First-principles data

When Al12GeP7As2Sb2 [P1] (middle pair) is calculated with SevenNet-0 (machine-learned potential), the E(pair) − E(isolated defects) is -0.101 eV.
We ran TASK on S_O in FrHO [Cmc2₁] (12.5% S-doped) and found that its calculated largest energy gap near the Fermi level is 4.332 eV and its calculated energy gap between occupied and unoccupied states is 4.332 eV.